Compound, System, Functional, Remark, Size of the quadrupole coupling C_Q of ²H (mean over the 3 sites where its O is bonded to 3 In) [MHz], Average absolute value of C_Q(²H) across the 6 O–H sites whose O has 1 In and 1 Ga bonded neighbors [MHz], Average absolute value of C_Q(²H) across the 6 O–H sites whose O has 1 In and 1 Zn bonded neighbors [MHz], Average absolute value of C_Q(²H) across the 3 O–H sites whose O has 1 In and 2 Zn bonded neighbors [MHz]
amorphous InGaZnO4 of low density (5.24 g/cm³), hydroxyl's H at interstitial H (charge -1; with two electrons trapped on metals), HSE06 on r2SCAN geometries, "such values missed their lab check, which had only other elements; a learned potential made the glass; some sites may ionize in a larger cell; some sites aren't minima in HSE06; most sites include a lasting rearrangement of the glass; most sites are probably less stable than at charge +1", 0.258, 0.241, 0.288, 0.269